First-principles data

Ta2IrAl3 (space group R-3m) by r²SCAN => bulk modulus B 204 GPa
monoclinic ZrW2O6 (space group P21/c), (010) surface by r²SCAN => surface energy per unit area 1.67 J/m²
modified spinel Zn2SiO4 by HSE => theoretical min. direct gap 4.40 eV; vs lab value: Zn2SiO4 (willemite, R-3): band gap = 5.4 eV
cubic AlV2O4 (space group Fd-3m) by r²SCAN => largest atomic magnetic moment 1.77 Bohr magnetons, saturation magnetic polarisation J_s 0.00 T, unsigned degree of spin polarisation at E_F 0.00 %, ferromagnetic stabilization energy relative to the lowest competing magnetic order -219 meV per magnetic atom